Simulation summary

Task: estimate the r²SCAN+rVV10 result for the reaction Hf(acac)2* + F* + Sn(acac)2(g) → Hf(acac)3* + SnF(acac)(g) at a top Hf atom (originally bonded to 5 F and 1 O) on amorphous HfO$_2$ with 6.7×10¹⁴ F atoms/cm² (cell area 1.19 nm²) (remark: not checked against measurements; a state may be metastable; crowded by its periodic images; one patch of a glass that a learned potential made; the surface is metastable, as it has a lower form).
Answer: ΔE of ligand uptake -0.30 eV